Compound; Space group; Functional; Elastic stiffness constant C24 [GPa]; Elastic stiffness constant C25 [GPa]; Elastic stiffness constant C26 [GPa]; Elastic stiffness constant C34 [GPa]; Elastic stiffness constant C35 [GPa]; Elastic stiffness constant C36 [GPa]
Hg3Bi4Sb2; #2; r2SCAN+rVV10; -5.6; 2.5; 4.4; 0.8; 2.6; 2.9